DFT results

TM run on Hf2Fe2In [P4/mbm], constrained to the Ti2Fe2In lattice finished: net spin moment = 0.49 Bohr magnetons per atom
GGA-PBEsol run on Pt2Zn4GaSi [P-6m2] finished: atomic volume = 15.2 Å³ per atom